Formula & Space group & Functional & Result \\
\hline
HBO2 & P21/c & r2SCAN+rVV10 & distance to the next valence band 0.00 eV \\
La-Cu-Au-Ga compound La2CuAu3Ga4 & P-4m2 & r²SCAN & colour CIELAB (L*) 79; colour CIELAB (a*) -1; colour CIELAB (b*) 8; colour CIELAB (C*) 8 \\